According to HSE12s, KAu<sub>3</sub>Sn<sub>3</sub>(100) in Pmmn, orthorhombic (7.0 Å film) has a theoretical electronic band gap of 0.00 eV.